Simulation summary

the gas-phase oxidative addition NbCp(CO)3 + NH3 → NbH(NH2)Cp(CO)3 was studied in ωB97X-D3(BJ), where its zero-point contribution to the reaction enthalpy equals -3.0 kJ/mol.